Calculated properties

Rb2PdSSe (space group Cmc2_1)
functional: r2SCAN+D3(BJ)-ATM
energy of formation: -1.06 eV/atom

ZrTi4Ir (space group C2/m)
functional: HSE06
remark: doubtful: it includes the strain energy of another functional's geometry
energy of formation: -0.41 eV/atom